Calculated properties

1. Ni<sub>2</sub>GaOF<sub>5</sub> (#109), element: Ni: r²SCAN+U (U by linear response) band gap by r2SCAN+U, with its own U and no V 3.59 eV
2. ScVO3 (Cc), element: V: r²SCAN+U (U by linear response) band gap by r2SCAN+U, with its own U and no V 4.27 eV